First-principles data

ordered Rb₀.₅K₀.₅Cl (110) surface [P4/mmm, No. 123], 6.3-Å-thick slab | HSEsol | theoretical smallest direct gap: 6.030 eV
Li3AgBe4P4 [I4mm] | PBE | density: 2.953 g/cm³ | mean distance to the nearest neighbour: 2.353 Å | lattice constant a: 5.136 Å | lattice constant c: 12.30 Å | mean distance from Li to its 9 nearest neighbours: 2.767 Å | mean distance from Ag to its 9 nearest neighbours: 2.846 Å
Ga3Al2As4Sb [Imm2], (010) surface, 6.2 Å film | PBEsol (remark: doubtful: it includes the strain energy of another functional's geometry) | surface energy: 0.74 J/m2
CaFe2Si4O12 [C2], N substituting for O (site 5 of 6), 1 in 24 | r²SCAN+rVV10 (remark: not the ground state) | net spin moment of the cell: 19 μB | largest spin moment on one atom: 3.973 μB
TiAsCl [P3m1, No. 156], neutral Li in an interstitial position, 27-atom supercell at +1% equibiaxial strain parallel to (0001), pure elements as reservoirs | vdW-DF (remark: doubtful: it includes the strain energy of another functional's geometry) | formation energy: -0.89 eV
InSbSe₃ [R3m, No. 160], 2D form, 2-layer | PBE+D3(BJ) (remark: doubtful) | electron affinity: 4.47 eV
Ga₃In₂As₄Sb (010) surface [Cm, No. 8], 4.2-Å-thick slab | PBEsol | surface energy: 0.48 J/m2
SnZrPbBaO₆ [Pmm2, No. 25] | LDA (remark: doubtful: the cell and its end members may not have kept one structure) | energy of mixing from Pb2ZrSnO6 and Ba2ZrSnO6 in the P4mm structure: 5.437 meV/atom
Sn₂TaS₃Se₃, substitutional As impurity at the S site (site 1 of 3) in a sheet, 1/9 substitution | PBE | lattice constant a: 3.679 Å | lattice constant b: 19.95 Å | height between the outermost atoms: 3.537 Å | mean distance from the doped site to its 3 nearest neighbours: 2.643 Å | change in area per atom: 0.116 %
zinc blende GaN (110) surface, 4.8-Å-thick slab | PBEsol | theoretical band gap: 1.29 eV; vs expt.: bulk GaN (zincblende, F-43m): band gap 3.23 eV (298 K)
InTlSe₂ [I4/mcm, No. 140] | PBEsol | theoretical band gap: 0.23 eV; vs expt.: band gap 1.2 eV (indirect)
L10 PtCo (110) surface [P4/mmm, No. 123], 7.5-Å-thick slab | PBEsol | net magnetic moment: 1.14 μB/atom
GeSb₂Te₄, 2D form | r²SCAN (remark: doubtful) | ionization energy: 4.65 eV
zinc-blende ZnSe [F-43m], Ga substituting for Zn, 1 in 16 | PBEsol | lattice constant a: 5.666 Å | mean distance from the doped site to its 4 nearest neighbours: 2.554 Å | change in volume per atom: 1.533 %
ZrO₂, (101) thin film, ~15 Å thick | PBE | electron affinity: 3.22 eV
Sb₂Se₂Te [R-3m, No. 166], 2D form, 3-layer | PBE+D3(BJ) | mean distance to the nearest neighbour: 2.877 Å | height between the outermost atoms: 26.26 Å | mean spacing of the layers: 9.561 Å